r²SCAN+rVV10 gives AgCu2Al (100) (space group Pmmn) (slab thickness = 6.4 Å) a work function φ of 4.82 eV. HISS+SOC gives SrPdSb (11-20) (space group P-6m2) (slab thickness = 4.5 Å) a work function φ of 4.34 eV. PBEsol predicts that PdCuAsO (100) (space group P4/nmm) (slab thickness = 3.9 Å) has a work function φ of 5.18 eV. HSE06 gives Mg4Ag5Bi (110) (space group P4/mmm) (slab thickness = 7.1 Å) a work function φ of 3.95 eV. r²SCAN+SOC predicts that IrRh3 (111) (space group Pm-3m) (slab thickness = 10.9 Å) has a work function φ of 5.23 eV. PBEsol gives Mg6Bi2N (111) (space group Fm-3m) (slab thickness = 5.2 Å) (remark: doubtful) a work function φ of 3.89 eV. PBEsol gives EuNiGe3 (100) (space group I4mm) (slab thickness = 6.4 Å) a work function φ of 4.07 eV. HSE06 predicts that the (10-10) surface of MgY3N (space group R-3c) (5.9 Å film) has a work function φ of 2.96 eV. PBEsol predicts that a (10-10) film of Zr6CO2 (about 15 Å thick (on the ordered crystal's own axes), with N for the outermost O) has a work function φ of 3.17 eV. HSE06 gives MnPd3Ga2 (110) (space group P4/mmm) (slab thickness = 6.6 Å) a work function φ of 4.55 eV. MS0 gives ScRuCoP2 (100) (space group I-4m2) (slab thickness = 5.7 Å) a work function φ of 4.42 eV. HSE06 predicts that MgZr2N (11-20) (space group R3m) (slab thickness = 6.5 Å) has a work function φ of 3.00 eV.